Simulation summary

According to PBEsol, a periodically ordered alloy containing 1 Y_In per 8 In lattice sites in indium phosphide (F-43m) (neutral In7YP8 supercell, space group F-43m, uniaxial tension along [111], all other stress components relaxed) (remark: not checked against measurements; earlier instabilities weren't tested) has an ideal tensile strength (first maximum of the true stress) of 10.7 GPa, a critical engineering strain εc at peak tensile stress of 16 % and a Δσ_ideal/σ_ideal(pure host) of -14.8 %.

At the PBEsol level, a periodically ordered alloy containing 1 Se_Ru per 16 Ru lattice sites in ruthenium (P6_3/mmc) (neutral Ru15Se cell of symmetry Pm, in tension along [0001], other stresses relaxed) (remark: not checked against measurements; the cell distorts with no load, and only one orientation of that was followed; earlier instabilities weren't tested; the pure host has one before its peak) shows an ideal tensile strength (first maximum of the true stress) of 31.6 GPa, a critical engineering strain εc at peak tensile stress of 10.8 % and a Δσ_ideal/σ_ideal(pure host) of -33.6 %.

At the r2SCAN level, a periodically ordered alloy containing 1 Bi_N per 8 N lattice sites in aluminum nitride (P6_3mc) (hexagonal wurtzite, P3m1-symmetric Al8N7Bi cell with no net charge, stretched along [0001], free of lateral and shear stress) (remark: not checked against measurements; earlier instabilities weren't tested) shows an ideal tensile strength (first maximum of the true stress) of 21.0 GPa, a critical engineering strain εc at peak tensile stress of 9.4 % and a Δσ_ideal/σ_ideal(pure host) of -50.8 %.

According to r2SCAN, TiSi2 (P6222) (C40 structure, in tension along [0001], other stresses relaxed) (remark: this method missed its lab check; in r2SCAN an instability sets in before the peak) has an ideal tensile strength (first maximum of the true stress) of 35.5 GPa and a σ_ideal/E of 0.087.

According to PBEsol, tetragonal silica (P4_12_12) (α-cristobalite type, uniaxial-stress tension in the [100] direction, remaining stresses relaxed) (remark: the same calculation in r2SCAN missed its lab check; the structure may change to another form before the highest stress; the crystal gives way abruptly) has an ideal tensile strength (first maximum of the true stress) of 46.7 GPa.

According to r2SCAN, a periodically ordered alloy containing 1 Rh_Cu per 16 Cu lattice sites in copper (Fm-3m) (neutral Cu15Rh cell of space group Im-3m, uniaxial tension along [110], other stress components relaxed) (remark: not checked against measurements; earlier instabilities weren't tested) has an ideal tensile strength (first maximum of the true stress) of 5.73 GPa, a critical engineering strain εc at peak tensile stress of 7.5 % and a Δσ_ideal/σ_ideal(pure host) of 5.4 %.

At the r2SCAN level, Zr substituting for Al at the Σ5 (210)[001] symmetric tilt grain boundary in CsCl-type NiAl (1 Zr per 0.37 nm² of GB, tension ⊥ GB, 0 K, fixed lateral cell, 88-site bicrystal, min. lateral size 5.7 Å, GB–GB distance 14 Å) (remark: not checked against measurements; usually a few % past an instability) shows an ideal tensile strength (ITS, max. normal stress) of 18.7 GPa.

According to PBEsol, a periodically ordered alloy containing 1 Si_Ga per 8 Ga lattice sites in gallium nitride (P6_3mc) (hexagonal wurtzite, P3m1-symmetric Ga7SiN8 cell with no net charge, stretched along [0001], free of lateral and shear stress) (remark: not checked against measurements; earlier instabilities weren't tested) has an ideal tensile strength (first maximum of the true stress) of 24.1 GPa, a critical engineering strain εc at peak tensile stress of 12.5 % and a Δσ_ideal/σ_ideal(pure host) of -28.2 %.

According to RPBE, cubic platinum dialuminide (Fm-3m) (fluorite lattice, [111] tensile loading under constant 8 GPa hydrostatic confinement, all other strains free to relax, stress and strain as increments from the hydrostatic preload) (remark: not checked against measurements; in r2SCAN an instability sets in before the peak) has an ideal tensile strength (first maximum of the true stress) of 21.1 GPa and a critical engineering strain εc at peak tensile stress of 32.5 %.

At the rev-vdW-DF2 level, hexagonal tungsten disulfide (P6_3/mmc) (2H, uniaxial tensile stress along [10-10]) (remark: the same calculation in r2SCAN+rVV10 missed its lab check) shows an ideal tensile strength (first maximum of the true stress) of 28.0 GPa.

At the RPBE level, InAs (F-43m) (in tension along [221], other stresses relaxed) (remark: the same calculation in r2SCAN missed its lab check) shows an ideal tensile strength (first maximum of the true stress) of 7.40 GPa.

At the r2SCAN level, cubic scandium trialuminide (Pm-3m) (L12 structure, hydrostatic tension of 2 GPa held constant, [111] uniaxial tension, other stresses relaxed, stress and strain zeroed at the hydrostatic state) (remark: not checked against measurements) shows an ideal tensile strength (first maximum of the true stress) of 14.2 GPa and a critical engineering strain εc at peak tensile stress of 17.5 %.